First-principles data

With GGA-PBEsol, we obtain for F6 Mg1 Pt1 (P-31c, no. 163) (remark: doubtful) a mean electron mass of 2.25 m_e.
With GGA-PBEsol, we obtain for Al2 In1 S8 Sr2 V1 (P-42m, no. 111) a bulk modulus of 37 GPa.
Calculations on an ultrathin sheet of Br2 Cd1 (uniaxially strained in-plane by +2%, normal to a shortest lattice vector) with HSE yield a computed band gap of 4.23 eV.
Calculations on In1 N5 Sc2 Y2 (C2, no. 5) with r²SCAN yield a hole mass (harmonic mean over directions) of 0.457 m_e, a median energy of the optical transitions of 5.522 eV and an energy relative to the Imm2 order of -4.986 meV/atom.
Calculations on K2CrSe2 (Ibam) with PET-OMat-S (machine-learned potential) (remark: not the ground state) yield a bulk modulus of 22 GPa.
Calculations on Ir7 Ni2 (P-31m, no. 162) with GGA-PBEsol yield a volume of 13.4 Å³/atom.
With DFT-LDA, we obtain for Cd1 Li2 Mg1 Sb2 (P-4m2, no. 115) a lowest optical phonon at the zone centre (negative if imaginary) of 55.98 cm⁻¹.
With r²SCAN, we obtain for C1 Mn2 Sb1 (P6_3/mmc, no. 194) a density of states within about 0.2 eV of the Fermi level of 0.448 states/eV per atom, a spin polarisation near the Fermi level of -17.22 %, a shear modulus (Hill average) of 26.69 GPa, a Young's modulus (Hill average) of 73.91 GPa, an elastic constant C11 of 207.1 GPa and an elastic constant C12 of 108.9 GPa.